DFT results

Cd₃MgS₂Se₂ (Pm) by SCAN+rVV10 => harmonic mean of the directional hole effective masses 0.383 mₑ
C₂GaGeNb₄ (P-6m2) by r2SCAN meta-GGA => density ρ 7.750 g/cm^3, mean nearest-neighbor separation 2.338 Å, lattice constant a 3.204 Å, unit cell dimension c 12.96 Å, mean distance between the gallium site and the 12 closest atoms 3.010 Å
Mo₂Rh₃RuSi₂ (I4mm), -2.4% [110] uniaxial strain, lateral dimensions fixed by r2SCAN meta-GGA => calculated energy band gap 0.00 eV
Na2CdBr4 (Cmmm) by DFT (PBEsol) => Debye temperature from elastic wave velocities 163.7 K
MoSn₂ (I4/mcm) by r2SCAN meta-GGA (remark: doubtful) => c-axis unscreened plasma energy 2.747 eV, ρ0λ along c 29.59 10⁻¹⁶ Ω m²
Mo₂NiRu (Pmmm) by MACE-MPA-0 (machine-learned potential) => Voigt–Reuss–Hill shear modulus 92.00 GPa, modulus of elasticity (Hill average) 244.9 GPa, energy relative to the P4/mmm phase 11.73 meV per atom, Poisson's ratio (Voigt–Reuss–Hill average) 0.331, longitudinal acoustic velocity (polycrystalline average) 5.906 km s⁻¹, polycrystalline shear wave velocity 2.970 km s⁻¹
Ga₂GeMgN₄ (I-42m) by PET-MAD-S 1.6 (machine-learned potential) => lowest zone-centre optic mode frequency (negative when imaginary) 207.5 cm⁻¹
MgS₄W (P2/c), -1.5% isotropic strain within the (100) plane by r2SCAN meta-GGA (remark: without LO-TO splitting) => highest optical phonon frequency at Γ 460 cm⁻¹
Ta6AgPd3 (Amm2) by HSEsol+SOC (remark: doubtful) => electronic DOS in a window of about ±0.2 eV centered on the Fermi energy 0.458 states/eV per atom
CuO₄S (I-4), fixed AgSO₄ cell by vdW-DF-cx+U => net spin moment 0.16 μB per atom
AlB₄P₄Sb (I-4) by PET-OMat-S (machine-learned potential) => lowest zone-centre optic mode frequency (negative when imaginary) 187.8 cm⁻¹, κl,avg (300 K) 65.68 W m⁻¹ K⁻¹, basal-plane (⊥ c) lattice thermal conductivity at T = 300 K 65.31 W m⁻¹ K⁻¹, c-axis component of the lattice thermal conductivity tensor at 300 K 66.43 W m⁻¹ K⁻¹, Tr(κL)/3 at 300 K with zero isotopic mass variance 68.92 W m⁻¹ K⁻¹
N₂W (Fd-3m), +2.4% isotropic strain within the (001) plane by DFT (PBEsol) => strain energy 9.031 meV per atom, mean in-plane stress (negative in compression) 2.397 GPa
ordered Sn₀.₂₅Si₀.₇₅ (Imm2), under uniaxial strain of +1.6% in the [001] direction by CHGNet 0.3.0 (machine-learned potential) (remark: without LO-TO splitting) => highest optical phonon frequency at Γ 361 cm⁻¹
Cu₃Ti (Pmmn), under uniaxial strain of -3% in the [010] direction by HSE06 hybrid DFT => electronic DOS in a window of about ±0.2 eV centered on the Fermi energy 0.505 states/eV per atom, strain energy 4.716 meV per atom, σ (uniaxial, tension positive) -4.296 GPa
MoNi₂ (Cmcm) by DFT (PBEsol) => longitudinal acoustic velocity (polycrystalline average) 6.279 km s⁻¹, polycrystalline shear wave velocity 3.125 km s⁻¹, Debye temperature from elastic wave velocities 457.5 K
CsKNa₂S₂ (P4mm) by PET-OMAD-S+D3(BJ) (machine-learned potential) => formation energy -1.23 eV/atom
Al2Se3 (Imm2) by r2SCAN meta-GGA => Voigt–Reuss–Hill shear modulus 21.55 GPa, modulus of elasticity (Hill average) 53.00 GPa, Poisson's ratio (Voigt–Reuss–Hill average) 0.230, longitudinal acoustic velocity (polycrystalline average) 4.011 km s⁻¹, polycrystalline shear wave velocity 2.376 km s⁻¹
AlCl₆MgTl (P312) by vdW-DF2 => c33 22.37 GPa, c44 10.00 GPa, Poisson's ratio (Voigt–Reuss–Hill average) 0.315, longitudinal acoustic velocity (polycrystalline average) 3.453 km s⁻¹, polycrystalline shear wave velocity 1.793 km s⁻¹, Debye temperature from elastic wave velocities 195.9 K
AsGa₂N (P-4m2) by HSE06 hybrid DFT => average volume per atom 16.3 A^3/atom
GeIr (P2₁3) by PET-MAD-S 1.6 (machine-learned potential) (remark: without LO-TO splitting) => highest optical phonon frequency at Γ 216 cm⁻¹
Li₄RaSb₂ (R-3m) by HSE06 hybrid DFT => lowest zone-centre optic mode frequency (negative when imaginary) 59.83 cm⁻¹
Pb₂S₃Tl₂ (C2/m), +2% isotropic strain within the (001) plane by HSE06 hybrid DFT => calculated minimum direct band gap 1.320 eV
AsCuOPd (P4/nmm) by HSE06 hybrid DFT => average volume per atom 17.1 A^3/atom
AsBi₃CdGe₂Mg (P1) by PET-OMat-S (machine-learned potential) => average volume per atom 33.2 A^3/atom